DFT results

According to r2SCAN+rVV10//rev-vdW-DF2, the reaction Me-amd* → CH3NC(CH3)NCH2* + H* on Ru(10-15) precovered with 17.7 Si per nm² (1.35 nm² cell, Me-amd: N,N'-dimethylacetamidinate) (remark: the same calculation in rev-vdW-DF2 missed its lab check on clean surfaces' barriers; the surface itself rearranges; the layer is metastable; a lower path, on which other bonds change too, may exist) has an ETS(covered) − ETS(clean), both relative to the gas phase of 1.22 eV.